RbFeF4 (rubidium iron tetrafluoride) (P4/mbm, no. 127) by r2SCAN+U -> calculated density 3.89 g cm⁻³
Al3 Ru1 Sc12 (P4/mmm, no. 123) by r²SCAN -> worst-axis ρ_0λ 34.7 ×10⁻¹⁶ Ω m², spin polarization P of the electric current 14 %